First-principles data

compound & case & functional & remark & internuclear distance of the molybdenum-oxygen bond [Å] & shortest Mo–Mo bond length [Å] & longest Mo–Mo bond length [Å] & r(Mo_surf–O_ads) [Å] \\
\hline
Mo(110) with one threefold-site O atom per two top-layer Mo atoms (2×1 periodicity) & surface Mo atom (bonded to O and 10 Mo, and to O of the adsorbate; 1.1 Å below the adsorbate-free surface's top heavy atom; one of 2 alike) beside reacted SiMe3(OMe) (split into C3H9Si (on O) and CH3O (on Mo)), adsorbate coverage of 0.89 per nm² & r2SCAN+rVV10 & other products may be lower & 2.08 & 2.60 & 3.24 & 2.20 \\